First-principles data

gas-phase protolysis Ir(acac)(CO)2 + (CH3)3CNH2 → Ir((CH3)3CNH)(CO)2 + Hacac, Hacac: acetylacetone (enol), acac: acetylacetonate by ωB97X-D3(BJ) -> length of the newly formed Ir–N bond in the first product 1.91 Å, BO_Mayer(Ir–N) of the new bond in product 1 1.13, Hirshfeld charge of Ir in the first product 0.07 e, length of the new hydrogen–oxygen bond in the second reaction product 1.01 Å, BO_Mayer(H–O) of the new bond in product 2 0.86
gas-phase ligand exchange Ir(hfac)(CO)2 + SiH3N(CH3)2 → Ir(N(CH3)2)(CO)2 + SiH3OC(CF3)(CHC(CF3)(O)), hfac: hexafluoroacetylacetonate by ωB97X-D3(BJ) -> length of the newly formed Ir–N bond in the first product 1.91 Å, BO_Mayer(Ir–N) of the new bond in product 1 1.10, Hirshfeld charge of Ir in the first product 0.06 e, length of the new silicon–oxygen bond in the second reaction product 1.69 Å, BO_Mayer(Si–O) of the new bond in product 2 0.99, Hirshfeld partial charge q(Si) in the second product 0.40 e